Ca3Al3Ge2NbO14 (P321), same cell size and shape as Ca3Al3Si2NbO14 by r2SCAN => elastic stiffness c33 259.3 GPa, elastic stiffness c44 52.38 GPa, Poisson's ratio (Voigt–Reuss–Hill average) 0.336, longitudinal acoustic velocity (polycrystalline average) 6.811 km/s, transverse sound velocity vt of the polycrystalline aggregate 3.388 km/s, Debye characteristic temperature from elastic data 495.8 K
V4C2GaSn (P-6m2) by r2SCAN => elastic stiffness c33 301.7 GPa, elastic stiffness c44 123.5 GPa, Poisson's ratio (Voigt–Reuss–Hill average) 0.244, longitudinal acoustic velocity (polycrystalline average) 6.851 km/s, transverse sound velocity vt of the polycrystalline aggregate 3.988 km/s, Debye characteristic temperature from elastic data 566.9 K
Ta4Ni3 (P6/mmm) by HSE06 => elastic stiffness c33 426.9 GPa, elastic stiffness c44 98.51 GPa, Poisson's ratio (Voigt–Reuss–Hill average) 0.261, longitudinal acoustic velocity (polycrystalline average) 5.220 km/s, transverse sound velocity vt of the polycrystalline aggregate 2.969 km/s, Debye characteristic temperature from elastic data 402.2 K
Nb4FeCu3 (P4/mmm) by PBEsol => elastic stiffness c33 248.8 GPa, elastic stiffness c44 98.93 GPa, Poisson's ratio (Voigt–Reuss–Hill average) 0.366, longitudinal acoustic velocity (polycrystalline average) 5.380 km/s, transverse sound velocity vt of the polycrystalline aggregate 2.475 km/s, Debye characteristic temperature from elastic data 341.7 K
Co4ZnGa3 (P4/mmm) by PBEsol => elastic stiffness c33 281.6 GPa, elastic stiffness c44 129.7 GPa, Poisson's ratio (Voigt–Reuss–Hill average) 0.289, longitudinal acoustic velocity (polycrystalline average) 5.929 km/s, transverse sound velocity vt of the polycrystalline aggregate 3.230 km/s, Debye characteristic temperature from elastic data 476.7 K
GeSb (R3m), same cell size and shape as SiSb by rVV10 => elastic stiffness c33 42.46 GPa, elastic stiffness c44 12.57 GPa, Poisson's ratio (Voigt–Reuss–Hill average) 0.286
Fr3HBr2 (P-3m1) by r2SCAN => elastic stiffness c33 14.80 GPa, elastic stiffness c44 8.71 GPa, Poisson's ratio (Voigt–Reuss–Hill average) 0.289, longitudinal acoustic velocity (polycrystalline average) 1.814 km/s, transverse sound velocity vt of the polycrystalline aggregate 0.988 km/s, Debye characteristic temperature from elastic data 91.41 K
CdSnF6 (R-3) by PBEsol => elastic stiffness c33 48.24 GPa, elastic stiffness c44 29.94 GPa, Poisson's ratio (Voigt–Reuss–Hill average) 0.104, longitudinal acoustic velocity (polycrystalline average) 2.696 km/s, transverse sound velocity vt of the polycrystalline aggregate 1.793 km/s, Debye characteristic temperature from elastic data 235.7 K
Al13C2 (R-3m) by PBEsol => elastic stiffness c33 130.1 GPa, elastic stiffness c44 17.59 GPa, Poisson's ratio (Voigt–Reuss–Hill average) 0.373, longitudinal acoustic velocity (polycrystalline average) 6.865 km/s, transverse sound velocity vt of the polycrystalline aggregate 3.086 km/s, Debye characteristic temperature from elastic data 378.5 K
MgCu2TiTe4 (I-42m) by PBEsol => elastic stiffness c33 66.66 GPa, elastic stiffness c44 11.25 GPa, Poisson's ratio (Voigt–Reuss–Hill average) 0.400, longitudinal acoustic velocity (polycrystalline average) 3.589 km/s, transverse sound velocity vt of the polycrystalline aggregate 1.464 km/s, Debye characteristic temperature from elastic data 162.5 K
Pd6Ge2Si (P-62m) by PBEsol => elastic stiffness c33 199.8 GPa, elastic stiffness c44 93.12 GPa, Poisson's ratio (Voigt–Reuss–Hill average) 0.366, longitudinal acoustic velocity (polycrystalline average) 5.021 km/s, transverse sound velocity vt of the polycrystalline aggregate 2.307 km/s, Debye characteristic temperature from elastic data 318.1 K
Mg2Sc2Li (I4/mmm), on the lattice of Mg2Sc2Cu by PBEsol => elastic stiffness c33 63.86 GPa, elastic stiffness c44 53.14 GPa, Poisson's ratio (Voigt–Reuss–Hill average) 0.284, longitudinal acoustic velocity (polycrystalline average) 6.209 km/s, transverse sound velocity vt of the polycrystalline aggregate 3.412 km/s, Debye characteristic temperature from elastic data 415.0 K
Zr6C (P-31m) by HSE06 => elastic stiffness c33 201.9 GPa, elastic stiffness c44 60.91 GPa, Poisson's ratio (Voigt–Reuss–Hill average) 0.248, longitudinal acoustic velocity (polycrystalline average) 5.558 km/s, transverse sound velocity vt of the polycrystalline aggregate 3.215 km/s, Debye characteristic temperature from elastic data 383.9 K
CsAgC2 (P42/mmc) by r2SCAN => elastic stiffness c33 13.48 GPa, elastic stiffness c44 2.24 GPa, Poisson's ratio (Voigt–Reuss–Hill average) 0.309
Rb2CaMgSb2 (P-4m2) by HSE06 => elastic stiffness c33 30.21 GPa, elastic stiffness c44 8.74 GPa, Poisson's ratio (Voigt–Reuss–Hill average) 0.254, longitudinal acoustic velocity (polycrystalline average) 3.222 km/s, transverse sound velocity vt of the polycrystalline aggregate 1.851 km/s, Debye characteristic temperature from elastic data 182.8 K
CuAl3P2S2 (P-4m2), same cell size and shape as CuAl3P2Se2 by r2SCAN => elastic stiffness c33 94.86 GPa, elastic stiffness c44 51.46 GPa, Poisson's ratio (Voigt–Reuss–Hill average) 0.220, longitudinal acoustic velocity (polycrystalline average) 6.614 km/s, transverse sound velocity vt of the polycrystalline aggregate 3.965 km/s, Debye characteristic temperature from elastic data 472.9 K
KBiSn2O6 (R3) by HSE06 => elastic stiffness c33 206.9 GPa, elastic stiffness c44 72.62 GPa, Poisson's ratio (Voigt–Reuss–Hill average) 0.268, longitudinal acoustic velocity (polycrystalline average) 5.657 km/s, transverse sound velocity vt of the polycrystalline aggregate 3.187 km/s, Debye characteristic temperature from elastic data 443.4 K
ScPt6Ag (P4/mmm) by HSE06 => elastic stiffness c33 288.8 GPa, elastic stiffness c44 85.29 GPa, Poisson's ratio (Voigt–Reuss–Hill average) 0.350, longitudinal acoustic velocity (polycrystalline average) 4.213 km/s, transverse sound velocity vt of the polycrystalline aggregate 2.025 km/s, Debye characteristic temperature from elastic data 271.3 K
LiReO4 (I4_1cd) by PBE0 => elastic stiffness c33 41.69 GPa, elastic stiffness c44 16.04 GPa, Poisson's ratio (Voigt–Reuss–Hill average) 0.299, longitudinal acoustic velocity (polycrystalline average) 3.001 km/s, transverse sound velocity vt of the polycrystalline aggregate 1.607 km/s, Debye characteristic temperature from elastic data 215.9 K
Mg2Cu2BiSb (P-4m2) by HSE06 => elastic stiffness c33 96.39 GPa, elastic stiffness c44 44.27 GPa, Poisson's ratio (Voigt–Reuss–Hill average) 0.273, longitudinal acoustic velocity (polycrystalline average) 4.062 km/s, transverse sound velocity vt of the polycrystalline aggregate 2.270 km/s, Debye characteristic temperature from elastic data 273.7 K
Rb2NaNbO4 (I-42m) by PBEsol => elastic stiffness c33 82.45 GPa, elastic stiffness c44 0.70 GPa, Poisson's ratio (Voigt–Reuss–Hill average) 0.432
BaRu3Ni2 (P6/mmm) by r2SCAN => elastic stiffness c33 243.6 GPa, elastic stiffness c44 57.82 GPa, Poisson's ratio (Voigt–Reuss–Hill average) 0.424
Ba2PtNi3 (R-3m) by PBEsol => elastic stiffness c33 144.3 GPa, elastic stiffness c44 29.88 GPa, Poisson's ratio (Voigt–Reuss–Hill average) 0.354, longitudinal acoustic velocity (polycrystalline average) 3.684 km/s, transverse sound velocity vt of the polycrystalline aggregate 1.751 km/s, Debye characteristic temperature from elastic data 223.8 K
Y2Sb2Te3 (R-3m) by rVV10 => elastic stiffness c33 44.48 GPa, elastic stiffness c44 8.77 GPa, Poisson's ratio (Voigt–Reuss–Hill average) 0.374, longitudinal acoustic velocity (polycrystalline average) 2.343 km/s, transverse sound velocity vt of the polycrystalline aggregate 1.050 km/s, Debye characteristic temperature from elastic data 109.1 K